First-principles data

Formula  Symmetry  Theory  Result
Ba7Bi4O  C2/m  r2SCAN+rVV10  calculated change in the smallest direct energy gap per unit volumetric strain -0.85 eV; bulk modulus B 22.7 GPa
WMo2Se2S4  P3m1  r2SCAN+rVV10  calculated change in the smallest direct energy gap per unit volumetric strain -1.65 eV; bulk modulus B 35.8 GPa
Sr2BiFeO6  I4/m  r2SCAN+U  calculated change in the smallest direct energy gap per unit volumetric strain -3.28 eV; logarithmic volume derivative of the magnetic moment 0.00; bulk modulus B 146 GPa
Ca2N3Ta  Cmc21  DFT-r2SCAN  calculated change in the smallest direct energy gap per unit volumetric strain -1.14 eV; bulk modulus B 86.3 GPa
BeCl4InK  P21/m  r2SCAN+rVV10  calculated change in the smallest direct energy gap per unit volumetric strain 2.10 eV; bulk modulus B 17.3 GPa
InK2P2S7  C2/m  r2SCAN+rVV10  calculated change in the smallest direct energy gap per unit volumetric strain -0.49 eV; bulk modulus B 19.3 GPa
lithium hexafluorophosphate  R-3  DFT-r2SCAN  calculated change in the smallest direct energy gap per unit volumetric strain -3.89 eV; bulk modulus B 22.3 GPa
LaWN3  Ama2  DFT-r2SCAN  calculated change in the smallest direct energy gap per unit volumetric strain 1.32 eV; bulk modulus B 80.3 GPa
Bi2CuKS4  Cmc21  DFT-r2SCAN  calculated change in the smallest direct energy gap per unit volumetric strain 0.54 eV; bulk modulus B 27.8 GPa
RbAl(SeO4)2  P-3m1  DFT-r2SCAN  calculated change in the smallest direct energy gap per unit volumetric strain -1.23 eV; bulk modulus B 23.4 GPa
O11Zr6  Pmm2  DFT-r2SCAN  calculated change in the smallest direct energy gap per unit volumetric strain 0.55 eV; bulk modulus B 175 GPa
lead sulphite  Pnma  DFT-r2SCAN  calculated change in the smallest direct energy gap per unit volumetric strain -3.99 eV; bulk modulus B 58.8 GPa